DFT results

formula	space group	case	method	remark	result
Y2CoPt3Si4	P-4m2	-	v2-sregTM	-	calculated band gap 0.0 eV
iron silicide Fe5Si	P-3m1, No. 164	biaxially strained by +1% in the (0001) plane	DFT (LDA)	-	net magnetic moment μ 1.5 Bohr magnetons per atom
Fe7Si2O12	C2/c, No. 15	-	DFT-PBEsol	-	net magnetic moment μ 1.4 Bohr magnetons per atom
ordered MgS0.5Te0.5	Pmc2_1, No. 26	-	DFT (LDA)	-	calculated minimum direct band gap 2.120 eV
monoclinic ZrO2	-	sheared by +4.5% between the [010] and [100] axes	DFT (LDA)	doubtful: the k-points may have missed a band edge, or a crossing of bands	me* 1.87 mₑ
Al6P2AsSb3	P3m1	-	DFT-r2SCAN	-	volume per atom 25 Å³ per atom
GaBAs2	P-4m2, No. 115	-	optB88-vdW	-	bulk elastic modulus 84 GPa
AsS2	C2/m	-1% uniaxial strain along [010]	vdW-DF-C09	-	harmonic mean of the directional hole effective masses 0.374 mₑ